Simulation summary

At the BLYP level, the (11-20) surface of SrAu3 (space group R-3m) (11.7 Å film) (remark: doubtful: it includes the strain energy of another functional's geometry) shows a surface energy per unit area of 0.34 J/m^2. According to MEAM (force field), the (100) surface of MnFe7 (space group I4/mmm) (3.9 Å film) has a surface energy per unit area of 2.20 J/m^2. At the r²SCAN+D3(BJ) level, the (001) facet of AgCaSr (space group C2/m, #12) (14.5 Å thick) shows a surface energy per unit area of 0.66 J/m^2. At the DFT-r2SCAN level, the (100) facet of Ru2YCP (space group Cmcm, #63) (5.6 Å thick) shows a surface energy per unit area of 2.21 J/m^2. According to DFT-PBEsol, the (100) surface of Mo2PtPd6 (space group C2/m) (11.0 Å film) has a surface energy per unit area of 2.08 J/m^2. According to PET-MAD-S 1.6 (machine-learned potential), the (110) facet of InScFr2Cl6 (space group Fm-3m, #225) (15.4 Å thick) has a surface energy per unit area of 0.15 J/m^2. According to DFT-PBEsol, the (11-20) facet of Fe2LaSi (space group R-3m, #166) (6.1 Å thick) has a surface energy per unit area of 1.78 J/m^2. According to DFT-PBEsol, the (100) facet of InIr2U2 (space group P4/mbm, #127) (3.8 Å thick) has a surface energy per unit area of 1.87 J/m^2. According to r²SCAN+SOC, the (110) facet of LaMg8 (space group I4/mmm, #139) (13.6 Å thick) (remark: doubtful: it includes the strain energy of another functional's geometry) has a surface energy per unit area of 0.81 J/m^2. According to HSEsol+SOC, the (110) facet of InNb5 (space group P4/mmm, #123) (7.2 Å thick) (remark: doubtful: it includes the strain energy of another functional's geometry) has a surface energy per unit area of 2.38 J/m^2. At the SevenNet-0 (machine-learned potential) level, the (11-20) facet of CuPt-ordered Ga2PAs (5.9 Å thick) shows a surface energy per unit area of 0.63 J/m^2. According to DFT-PBEsol, the (11-20) facet of Sc4GaC2Bi (space group P-6m2, #187) (8.4 Å thick) has a surface energy per unit area of 1.39 J/m^2. At the PET-OMat-S (machine-learned potential) level, the (100) surface of Mn4RhCo3 (space group I4/mmm) (10.1 Å film) shows a surface energy per unit area of 2.24 J/m^2. At the DFT-HSE06 level, the (010) facet of Sn4AgAuNi2 (space group C2/m, #12) (8.2 Å thick) (remark: doubtful: it includes the strain energy of another functional's geometry) shows a surface energy per unit area of 1.04 J/m^2. According to DFT-r2SCAN, the (100) surface of La2Y2Ge2O (space group I4/mmm) (6.8 Å film) has a surface energy per unit area of 1.11 J/m^2. According to DFT-PBEsol, the (010) facet of PdRb2O2 (space group Immm, #71) (9.2 Å thick) has a surface energy per unit area of 0.90 J/m^2.